DFT results

Calculations on a nanosheet of trigonal MoSTe [P3m1, trigonal] (4L) with PBE+D3(BJ) (remark: doubtful) yield a work function of 5.10 eV.